DFT results

[r²SCAN] Al₂PAs (space group Pm, No. 6): volume = 21.6 Å³/atom